DFT results

compound & space group & system & functional & remark & substitution energy E$_{sub}$ [eV] \\
\hline
C15 Ni$_{2}$Sc & - & copper replacing nickel (Cu$_{\mathrm{Ni}}$), substituted fraction x = 1/16 & DFT-PBEsol & - & 0.43 \\
ordered Si$_{0.5}$Ge$_{0.5}$ & P3m1 & bismuth replacing germanium (Bi$_{\mathrm{Ge}}$) (next to 4 Si), substituted fraction x = 1/16 & DFT-PBE & - & 1.44 \\
GaN$_{3}$ScY & P3m1 & oxygen replacing nitrogen (O$_{\mathrm{N}}$) (next to 3 Ga and 3 Y), -3% (0001) epitaxial strain, dopant fraction 1/12 & MACE-MPA-0 (machine-learned potential) & - & -3.00 \\
α-Ga2O3 & R-3c & Gd substituting for Ga, 1 in 16 & MACE-MPA-0 (machine-learned potential) & - & -2.77 \\
CHf$_{2}$N & R-3m & sulfur replacing nitrogen (S$_{\mathrm{N}}$), substituted fraction x = 1/7 & DFT-PBE & - & 2.14 \\
W3MoSi8 & Pmmm & Al substituting for Si (next to 5 Si and 5 W), 1 in 16 & DFT-PBE & - & 0.12 \\
Mo$_{3}$NaS$_{3}$ & P6$_{3}$/m & cadmium replacing sodium (Cd$_{\mathrm{Na}}$), substituted fraction x = 1/4 & revTPSS & doubtful: it includes the strain energy of another functional's geometry & 2.16 \\
NbSe$_{8}$W$_{3}$ & P-6m2 & sulfur replacing selenium (S$_{\mathrm{Se}}$) (site 2 of 4), substituted fraction x = 1/24 & optB88-vdW & doubtful: it includes the strain energy of another functional's geometry & -0.70 \\
PtS$_{4}$Se$_{2}$Sn$_{2}$ & P3m1 & tellurium replacing selenium (Te$_{\mathrm{Se}}$) (next to 3 Pt), substituted fraction x = 1/8 & SevenNet-l3i5 (machine-learned potential) & doubtful: it includes the strain energy of another functional's geometry & 0.22 \\
PtSeTe & P3m1 & bismuth replacing tellurium (Bi$_{\mathrm{Te}}$), substituted fraction x = 1/9 & DFT-PBE & - & 0.05 \\
Al$_{3}$As$_{2}$InP$_{2}$ & Pm & sulfur replacing phosphorus (S$_{\mathrm{P}}$) (next to 3 Al and 1 In), (001) biaxial strain ε = +2.4% ({0001} in hexagonal indices), substitution fraction 1/8 & PET-OMat-S (machine-learned potential) & - & -0.17 \\
GaK$_{3}$O$_{3}$ & C2/m & strontium replacing potassium (Sr$_{\mathrm{K}}$) (6-fold site), substituted fraction x = 1/12 & PET-OMat-S+D3(BJ) (machine-learned potential) & - & -0.55 \\